DFT results

BeGe2P2 (P1) / r2SCAN+rVV10 / formation energy: -0.23 eV/atom
Ti4V4N7 (I4/mmm, No. 139) / r2SCAN / formation energy: -1.57 eV/atom
Fe2Co2B (C2/m, No. 12) / r2SCAN / formation energy: -0.17 eV/atom
Ag2CdGeO4 (P2/c, No. 13) / r2SCAN / formation energy: -1.08 eV/atom
SnRu7O16 (Cmmm) / r2SCAN / formation energy: -1.25 eV/atom
CoAuTe4 (P2/m, No. 10) / r2SCAN+rVV10 / formation energy: -0.13 eV/atom
Zr2Mn3Si (P63/mmc), no spin / r2SCAN / formation energy: -0.22 eV/atom
BaSr5As3 (P-1, No. 2) / r2SCAN / formation energy: -1.12 eV/atom
Mg2HgO3 (P-3m1, No. 164) / r2SCAN+rVV10 / formation energy: -1.97 eV/atom
MnIr3O8 (Immm, No. 71) / r2SCAN / formation energy: -1.19 eV/atom
CrMnAsF (Pmmn, No. 59) / r2SCAN+rVV10 / formation energy: -1.23 eV/atom
AgBi2Te4 (Pm) / r2SCAN+rVV10 / formation energy: -0.20 eV/atom
VCo3Pd2 (C2/m, No. 12) / r2SCAN / formation energy: -0.04 eV/atom
Nb3MnP4 (P-6m2) / r2SCAN+rVV10 / formation energy: -0.98 eV/atom
ZrSeF2 (I-4m2, No. 119) / r2SCAN+rVV10 / formation energy: -2.97 eV/atom
V2Sn (I4/mmm, No. 139) / r2SCAN / formation energy: -0.01 eV/atom
NaLaReTcO6 (R3, No. 146) / r2SCAN / formation energy: -2.25 eV/atom
Cu3ZnO4 (P-1, No. 2) / r2SCAN / formation energy: -0.91 eV/atom
CeTiGe2 (I4_1/amd, No. 141) / r2SCAN / formation energy: -0.70 eV/atom
Ba2HfO4 (I4/mmm, No. 139) / r2SCAN / formation energy: -3.42 eV/atom
CoPd7As2 (I4/mmm, No. 139) / PBEsol / formation energy: -0.21 eV/atom
NaHf2BO6 (P21/c) / r2SCAN / formation energy: -3.22 eV/atom
manganese(II) fluoride (P-6m2, No. 187) / r2SCAN+U / formation energy: -2.79 eV/atom; vs experiment: MnF2 (P42/mnm): formation enthalpy = -803 kJ/mol, or -2.77 eV/atom (298 K)
YNiTiS5 (Pbam, No. 55) / r2SCAN+rVV10 / formation energy: -1.38 eV/atom
MgPNS2 (Cmc21) / r2SCAN+rVV10 / formation energy: -0.75 eV/atom
SrNiN (Pnma, No. 62) / PBEsol / formation energy: -0.55 eV/atom
NiTcO3 (R-3, No. 148) / r2SCAN+U / formation energy: -1.53 eV/atom
MoMnC (Fdd2, No. 43) / PBEsol / formation energy: -0.06 eV/atom
Y2IrSe5 (P2_1/m, No. 11) / r2SCAN+rVV10 / formation energy: -1.39 eV/atom
RbNa(NO3)2 (Pc) / r2SCAN / formation energy: -1.01 eV/atom
Mg2Ga2O3 (P21/m) / r2SCAN / formation energy: -2.16 eV/atom
CoIr2S5 (P-1) / r2SCAN+rVV10 / formation energy: -0.44 eV/atom